Computed values

According to r2SCAN+rVV10, Ru(EtCp)2 adsorbed on hydroxylated monoclinic HfO2(-111), with 2.3 terminal OH, 2.3 bridging OH and 2.3 H2O per nm² (molecularly adsorbed at 0.76 per nm²) has a minimum nonbonded C(ads)···Hf(surf) distance of 3.37 Å.